DFT results

α-cristobalite SiO2(101) with 4.9 single silanols per nm², reaction O-H* + Si(OMe)4 + MeNH2 → O-Si(OMe)3* + MeOH + MeNH2 (first ligand exchange), 1.63 nm² cell; transition-state theory on r²SCAN+rVV10 (remark: this method missed its lab check on barriers; the products lie above the transition state); log10 k for the surface reaction of the adsorbed reactant (k in s⁻¹, 100 °C): 6.7; log10 k for the surface reaction of the adsorbed reactant (k in s⁻¹, 200 °C): 7.7; log10 k for the surface reaction of the adsorbed reactant (k in s⁻¹, 300 °C): 8.4; log10 k for the surface reaction of the adsorbed reactant (k in s⁻¹, 400 °C): 8.9
Ge(100)-p(2×2) with tilted dimers and no adsorbates, reaction SiCl4 → SiCl3* + Cl* (dissociative adsorption), surface supercell of 1.28 nm²; transition-state theory on r²SCAN+rVV10 (remark: this method missed its lab check on barriers); log10 k (s⁻¹) for barrier crossing from the adsorbed state, 300 °C: 8.4; log10 k (s⁻¹) for barrier crossing from the adsorbed state, 400 °C: 8.9
(110)-oriented Si with an otherwise H-saturated surface, reaction I* + H* → HI(g) (recombinative desorption) at two bonded surface atoms (Si-I and Ge-H), simulation cell of area 1.25 nm²; transition-state theory on rev-vdW-DF2//r²SCAN+rVV10 (remark: r2SCAN+rVV10 missed its lab check on barriers; the products lie above the transition state; the saddle may be that of another motion); base-10 logarithm of the rate constant in s⁻¹ for crossing the activation barrier at 400 °C: -2.8; base-10 logarithm of the rate constant in s⁻¹ for crossing the activation barrier at 600 °C: 0.9; base-10 logarithm of the rate constant in s⁻¹ for crossing the activation barrier at 800 °C: 3.3; base-10 logarithm of the rate constant in s⁻¹ for crossing the activation barrier at 1000 °C: 4.8
β-Si3N4(0001) with 6.0 NH2 and 6.0 NH per nm², reaction N-H* + Al(NMe2)3 → N-Al(NMe2)2* + HNMe2 (first ligand exchange), 1.50 nm² cell; transition-state theory on HSE06-D3(BJ)//r²SCAN+rVV10 with a ωB97M-V cluster correction (remark: r2SCAN+rVV10 missed its lab check on barriers; the products lie above the transition state); log10 k for the surface reaction of the adsorbed reactant (k in s⁻¹, 100 °C): 3.6; log10 k for the surface reaction of the adsorbed reactant (k in s⁻¹, 200 °C): 5.4; log10 k for the surface reaction of the adsorbed reactant (k in s⁻¹, 300 °C): 6.6; log10 k for the surface reaction of the adsorbed reactant (k in s⁻¹, 400 °C): 7.5